Calculated properties

With HSE06, we obtain for a substitutional indium impurity paired with a substitutional aluminum impurity in Ge (N↑ − N↓ equivalent to 1 μB at q = -1 and 0 μB at q = -2) (remark: the pair isn't bound at some charges; from an extrapolated curve; such barriers missed their lab check, and real ones can be far lower) a classical capture barrier from the configuration-coordinate curves (hole capture at charge -2) of 0.24 eV.